Simulation summary

Calculations on Y on Si's site in α-quartz SiO2 [P3221] (charge +1, spin 1, about C1 symmetry, nucleus: O with 2 Si at 1.61 Å, 5.17 Å from the atom with the most spin) with PBEsol on HSE06 geometries (remark: a lower, rearranged state exists) yield an isotropic ¹⁷O hyperfine constant A_iso of -0.49 MHz, a ¹⁷O dipolar hyperfine coupling T (A∥ = a_iso + 2T) of -8.79 MHz, a nuclear quadrupole coupling constant of ¹⁷O of -4.57 MHz and a spin density integrated over the atom's Voronoi cell of 0.104 electrons.

Calculations on the V_O-Si_Hf complex in monoclinic HfO₂ [P2₁/c] (charge +1, spin 1/2, on the O site with 3 Hf at a mean 2.08 Å, about C1 symmetry, nucleus: O with 1 Si at 1.72 Å and 3 Hf at 2.23 to 2.58 Å, 3.86 Å from the atom with the most spin) with HSE06 (remark: this charge is never the stable one) yield an isotropic ¹⁷O hyperfine constant A_iso of -20.8 MHz, a ¹⁷O dipolar hyperfine coupling T (A∥ = a_iso + 2T) of -4.31 MHz, a nuclear quadrupole coupling constant of ¹⁷O of -4.02 MHz, a η_Q of 0.46, a spin density integrated over the atom's Voronoi cell of 0.071 electrons and a PAW-sphere s spin population of the atom of 0.002 electrons.

With PBEsol on HSE06 geometries, we obtain for N on O's site in alpha-Al2O3 [R-3c] (charge 0, spin 1/2, about C2 symmetry, nucleus: O with 4 Al at 1.86 to 2.02 Å, 2.69 Å from the atom with the most spin, mean of 2 alike) an isotropic ¹⁷O hyperfine constant A_iso of -10.8 MHz, a ¹⁷O dipolar hyperfine coupling T (A∥ = a_iso + 2T) of -8.34 MHz, a nuclear quadrupole coupling constant of ¹⁷O of 2.26 MHz and a spin density integrated over the atom's Voronoi cell of 0.051 electrons.